According to r²SCAN with independent particles and HSE06's gap, Ga2InSe3 (Cm) (gap: HSE06, wavelength: 589, thickness: 500) has a polarization-dependent absorption edge shift of 1.11 eV, an absorption coefficient at 589 nm of 1.41 per μm, a photovoltaic efficiency limit for an absorber thickness of 500 nm of 21.8 % and an electronic contribution to the relative permittivity at the independent-particle level of 6.96.
At the r²SCAN with independent particles and HSE06's gap level, SiBr2 (Pnma) shows a polarization-dependent absorption edge shift of 2.09 eV.
According to r²SCAN with independent particles and HSE06's gap, AgMoNbO6 (P-421m) (gap: HSE06, wavelength: 589, thickness: 500) has a polarization-dependent absorption edge shift of 0.04 eV, an absorption coefficient at 589 nm of 0.00 per μm, an electronic contribution to the relative permittivity at the independent-particle level of 5.73 and an Abbe number of 12.9.
At the r²SCAN with independent particles and HSE06's gap level, LuInF6 (Fm-3m) (gap: HSE06, wavelength: 300, thickness: 500) shows a polarization-dependent absorption edge shift of 0.00 eV, an absorption coefficient at 300 nm of 0.00 per μm, an electronic contribution to the relative permittivity at the independent-particle level of 1.90 and an Abbe number of 99.8.
At the r²SCAN with independent particles and HSE06's gap level, BaF4O2W (Cm) (gap: HSE06, wavelength: 589, thickness: 500) shows a polarization-dependent absorption edge shift of 0.31 eV, an absorption coefficient at 589 nm of 0.00 per μm, a photovoltaic efficiency limit for an absorber thickness of 500 nm of 0.0 %, an electronic contribution to the relative permittivity at the independent-particle level of 2.96 and an Abbe number of 45.2.
According to r²SCAN+rVV10 with independent particles and HSE06's gap, BrClF2K2 (Cmcm) (gap: HSE06, wavelength: 532, thickness: 500) has a polarization-dependent absorption edge shift of 0.54 eV, an absorption coefficient at 532 nm of 0.00 per μm, a photovoltaic efficiency limit for an absorber thickness of 500 nm of 0.0 % and an electronic contribution to the relative permittivity at the independent-particle level of 2.44.
At the r²SCAN+D4 with independent particles and HSE06's gap level, tungstia (WO3) (P4/nmm) shows a polarization-dependent absorption edge shift of 1.36 eV.
According to r²SCAN with independent particles and HSE06's gap, K3Si3B2O10Cl (P1) (gap: HSE06, wavelength: 589, thickness: 500) has a polarization-dependent absorption edge shift of 0.19 eV, an absorption coefficient at 589 nm of 0.00 per μm, an electronic contribution to the relative permittivity at the independent-particle level of 2.48 and an Abbe number of 74.2.
At the r²SCAN with independent particles and HSE06's gap level, F2KN3P2 (Pnc2) (gap: HSE06, wavelength: 589, thickness: 500) shows a polarization-dependent absorption edge shift of 1.27 eV, an absorption coefficient at 589 nm of 0.00 per μm, an electronic contribution to the relative permittivity at the independent-particle level of 2.87 and an Abbe number of 55.7.
According to r²SCAN+rVV10 with independent particles and HSE06's gap, Mg5TaO3N3 (Cm) (gap: HSE06, wavelength: 1550, thickness: 500) has a polarization-dependent absorption edge shift of 2.05 eV, an absorption coefficient at 1550 nm of 0.00 per μm, a photovoltaic efficiency limit for an absorber thickness of 500 nm of 17.4 % and an electronic contribution to the relative permittivity at the independent-particle level of 5.18.
According to r²SCAN+rVV10 with independent particles and r²SCAN+rVV10's gap, CsBrF6 (R-3) (gap: own, wavelength: 589, thickness: 500) has a polarization-dependent absorption edge shift of 0.04 eV, an absorption coefficient at 589 nm of 0.00 per μm, an electronic contribution to the relative permittivity at the independent-particle level of 3.23 and an Abbe number of 14.9.
According to r²SCAN+rVV10 with independent particles and HSE06's gap, KGa2I3Br4 (P1) (gap: HSE06, wavelength: 589, thickness: 500) has a polarization-dependent absorption edge shift of 0.12 eV, an absorption coefficient at 589 nm of 0.00 per μm, a photovoltaic efficiency limit for an absorber thickness of 500 nm of 0.0 %, an electronic contribution to the relative permittivity at the independent-particle level of 3.70 and an Abbe number of 21.1.